Calculated properties

crystal  symmetry  case  theory  remark  result
first transition state in the aqueous cleavage of the Ge-H bond of GeH3-H by OH⁻ with N(CH3)4⁺  -  3 further explicit waters, etchant at 1 mol/L, its parts already together, associative path; at this point: Ge-O forms  B3LYP-D4/C-PCM  the vibrations don't confirm a saddle  Ge–H distance to the leaving group 1.643 Å; modulus of the imaginary frequency ω_i 4 1/cm; forming Ge–O bond distance 2.270 Å; angle θ between the incipient bond and the bond to the leaving group (LG) 177 degrees
bare θ-TaN(0001), ending in Ta  -  Mo atom (in ClMo; bonded to Cl, and to 3 Ta of the surface) of reacted MoO2Cl2 (split into ClMo (on Ta), 2 × O (on Ta) and Cl (on Ta)), coverage 1.12 per nm²  r2SCAN+rVV10  the surface is metastable, as it has a lower form; other products may be lower  d_Mo-Cl 2.58 Å; d_min(Mo_ads–Ta_surf) 2.50 Å; maximum bond length r_max(Mo–Ta_surf) 2.71 Å; height relative to the topmost heavy atom of the surface before adsorption 1.9 Å
rutile TiO2  -  vanadium on the titanium site, charge -1, spin 1, about D2h symmetry, nucleus: V with 6 O at 2.00 to 2.01 Å, part of the defect and with the most spin  PBEsol on HSE06 geometries  not checked against measurements  vanadium-51 quadrupolar coupling C_Q 6.01 MHz
an O vacancy in amorphous Sn-Zn oxide (Sn:Zn = 1:1)  -  24 sampled sites that can trap electrons, Fermi level at the conduction band minimum  HSE  a learned potential made the glass; not checked against measurements  percentage of sites whose stable charge state is 0 58 %; percentage of sites whose stable charge state is +2 42 %
ZrCl4 adsorbed on the clean Ni(100) surface  -  intact molecule, surface coverage 1.04 nm^-2  r2SCAN+rVV10  -  adsorption-induced deformation energy of the surface 0.56 eV; energy cost of distorting the adsorbate from its free geometry to its adsorbed geometry 3.21 eV; adsorbate-surface interaction energy E_int at the adsorbed geometry -7.18 eV; nonlocal dispersion component of E_ads -0.83 eV; adsorption-induced change in zero-point energy 0.01 eV; highest harmonic wavenumber of the adsorbate 331 1/cm
elementary step CH* -> C* + H* on the Rh(100) surface  -  -  RPBE//rev-vdW-DF2  not checked against measurements  ΔE of reaction with adsorbates at infinite separation -0.11 eV
theta-Al2O3  #12  (N_O–Hf_Al) defect complex, lowest formation energy configuration for each q  DD-r2SCAN  not checked against measurements  relaxation volume in charge state 0 13.1 Å³; dE_f/dε for biaxial strain in the (001) plane, tension positive, q = 0 -298 meV/%; formation energy change per unit tensile strain under [100] uniaxial stress, defect charge 0 -86 meV/%
amorphous In-Ga-Zn oxide (In:Ga:Zn = 2:3:1)  -  O atom (bonded to 1 In and 2 Ga; 2.52 Å from the defect) at interstitial H (charge +1; as a hydroxyl; nearest metals Ga at 2.6 Å, Ga at 2.6 Å, In at 2.7 Å, Zn at 2.8 Å and Ga at 2.8 Å)  HSE06 on r2SCAN geometries  such values missed their lab check; a learned potential made the glass; includes a lasting rearrangement of the glass  ¹⁷O quadrupole coupling constant (C_Q) 3.74 MHz
the reaction AlH(CH3)2* → Al(CH3)2* + H* on Al/Ir-terminated IrAl(110) precovered with 3.9 Al per nm²  -  1.02 nm² cell  rev-vdW-DF2  this method puts whole depositions too far uphill; it may split as it lands  ΔE of reaction with adsorbates at infinite separation -0.88 eV
Al(acac)(CH3)2(a) = Al(acac)(CH3)(a) + CH3(a) on Ru(10-11)  -  acac: acetylacetonate  harmonic transition-state theory on RPBE//rev-vdW-DF2  -  lg(k_fwd/s⁻¹) at 200 °C 11.8; lg(k_fwd/s⁻¹) at 300 °C 11.9; lg(k_fwd/s⁻¹) at 400 °C 12.1; log10 of the reverse reaction rate per site in s⁻¹ at unit coverages and 300 °C 5.7; log10 of the reactive uptake coefficient per gas-surface collision at T = 300 °C -5.4
rhombohedral LaAlO3  R-3c  Ca on La's site next to F on O's site, charge 0, atom: F with 2 Al at 2.01 to 2.02 Å, 1 Ca at 2.51 Å and 3 La at 2.75 to 3.02 Å, part of the defect  HSE06 ΔSCF on r2SCAN geometries  such values missed their lab check, which had only other elements  F 1s binding energy minus that of fluorine substituting for oxygen in charge state +1 -0.29 eV
α-cristobalite SiO2(101) surface with 4.9 single silanol groups per nm²  -  band of the Si-O stretch of OH bonded to Si (mixed with the bend of OH bonded to Si; motion of the slab's own bonds; one mode per cell) at the reacting site before the step O-Hf(OMe)3* + H2S → O-Hf(OMe)2(SH)* + MeOH (earlier: Hf(OMe)4 monomer binds at O-H and loses OMe as MeOH), computational cell 1.6 nm² in area  r2SCAN+rVV10  such values missed their lab check in r2SCAN+rVV10  harmonic wavenumber 999 1/cm
Nb  #229  Cr on Nb's site at the coherent twin boundary on (112), with an in-plane translation away from the ideal structure  r²SCAN  -  Bader charge of Cr at the site nearest the fault plane -0.17 e; distance between chromium and its closest atom, for Cr on the site nearest the fault plane 2.793 Å; net atomic charge of Cr from Bader analysis, far from the fault -0.20 e; nearest-neighbor distance of Cr far from the fault 2.839 Å; defect relaxation volume away from the fault, in the bulk-like region -4.0 Å³
WSi2  I4/mmm  Rh migration by the interstitial mechanism  PBEsol on r2SCAN geometries  not checked against measurements; may not be converged with the cell's size  transition-state solution energy of Rh, highest saddle, vs. elemental bulk Rh 7.32 eV
hydroxylated m-HfO2(001) with 7.6 bridging OH/nm²  -  band of the antisymmetric Hf-O stretch of OH bonded to two Hf (one mode per cell) at the reacting site after the step O-H* + O-MoO2Cl* → (O)2MoO2* + HCl (earlier: MoO2Cl2 binds at O-H and loses Cl as HCl), computational cell 1.1 nm² in area  rev-vdW-DF2  not checked against measurements; the product may have lower forms; less sure, as it couples to atoms that were held  I_IR per cell (E ⊥ surface) 0.7 km/mol
Al diffusion along the Mo(110)/β-Si3N4(0001) coincidence interface  -  coincidence-site match of 15:2 surface cells, θ = 19.5°, Si3N4 strain 3.6%, 1.5%  GGA-PBEsol  the same calculation in r2SCAN missed its lab check; an idealized interface  [-111] diffusion activation energy, migration plus any defect formation 3.82 eV; [1-12] diffusion activation energy, migration plus any defect formation 3.64 eV; activation energy in the easiest direction minus the bulk value -0.63 eV; effective boundary activation energy with segregation, Q_gb + E_seg, minus the bulk activation energy (lowest-Q direction) -0.91 eV
4H-SiC  -  (Mg_Si–B_Si) defect complex, 4H polytype, charge -1, spin 1, on the quasi-cubic site of Si and the quasi-cubic site of Si, about C1 symmetry, nucleus: C with 1 B at 1.67 Å, 2 Si at 1.88 to 1.89 Å and 1 Mg at 2.16 Å, with the most spin  HSE  the ground state is unsure  smallest-magnitude principal value of the ¹³C hyperfine tensor 1.69 MHz; ¹³C hyperfine principal value A_2 (intermediate in magnitude) 4.08 MHz; largest-magnitude principal value of the ¹³C hyperfine tensor 82.3 MHz; core-polarization contribution to the ¹³C isotropic hyperfine coupling constant -31.7 MHz
bare GaAs(110) surface  -  C atom (bonded to H, 2 C and Co; one of 5 alike) of intact adsorbed CoCp(CO)2, adsorbed at a surface density of 0.74 × 10¹⁴ per cm²  PBEsol ΔSCF on r2SCAN+rVV10 geometries  not checked against measurements; less sure, as electrons probably drifted into a level that the hole pulls down  core-level C 1s binding-energy shift (relative to C bonded to H, 2 C and Co in gaseous CoCp(CO)2) -0.38 eV
In-Ga-Zn oxide (amorphous, 5:1:3 metal atomic ratio)  -  O atom (bonded to 2 In and 1 Zn; 2.91 Å from the defect) at an O vacancy holding two H (charge 0; as two H on metals; the missing O was bonded to 2 In, 1 Ga and 1 Zn; nearest metals Zn at 2.1 Å, Ga at 2.1 Å, In at 2.2 Å, In at 2.3 Å and In at 3.4 Å)  LAK on r2SCAN geometries  such values missed their lab check; a learned potential made the glass  ¹⁷O quadrupole coupling constant (C_Q) 4.56 MHz
decomposition of adsorbed CCO to adsorbed CO and adsorbed atomic carbon on Al/Ru-terminated RuAl(110)  -  -  optB88-vdW//rev-vdW-DF2  the same calculation in rev-vdW-DF2 missed its lab check  reaction barrier measured from the adsorbed reactant 0.49 eV
fluorinated (111) face of bixbyite-structured In2O3 carrying 3.4 bridging fluorine atoms per square nanometer  -  C atom (in C5HF6O2; bonded to H and 2 C) of reacted hexafluoroacetylacetone (enol) (split into C5HF6O2 (on In) and H (on O)), adsorbed at a surface density of 0.56 × 10¹⁴ per cm²  PBEsol ΔSCF on r2SCAN+rVV10 geometries  not checked against measurements; other products may be lower  C 1s core-level shift (CLS) referenced to C bonded to H and 2 C atoms in gas-phase hexafluoroacetylacetone (Hhfac) -1.39 eV
one Cd atom on free-standing monolayer 1T-TiS2 with two S vacancies, one in each face and as close as they can be  -  where it lands  r2SCAN+rVV10  the spin state depends on the k-mesh  Hirshfeld moment on Cd 0.00 μ_B; total magnetic moment 4 μ_B
Cl_N substitution in amorphous HfO2 and amorphous SiO2 stacked between TiN(001) electrodes with 1.7 more O atoms per nm²  -  in the electrode's outer plane at interface 1 (with the amorphous HfO2), at a site bonded to 5 Ti, 8.6×10¹³ per cm²  HSE  one site in one model; only its sign was checked against measurements  shift in electron barrier height (positive if the EWF increases) -0.11 eV
zinc-blende InP  F-43m  Ge on P's site, charge 0, spin 1/2, about C1 symmetry, nucleus: P with 4 In at 2.55 to 2.57 Å, 4.25 Å from the atom with the most spin  PBEsol on HSE06 geometries  sensitive to the k-mesh; the isotropic part lacks core polarization; in a test radical the isotropic part was over 25% off the all-electron value  isotropic ³¹P hyperfine coupling constant 14.1 MHz; axial hyperfine parameter b of phosphorus-31 (with A∥ = a + 2b) 14.7 MHz